Computed values

At the DFT-PBEsol level, fluorite-type SiO2 shows a ΔE (vs. P41212 phase) of 1121 meV atom⁻¹.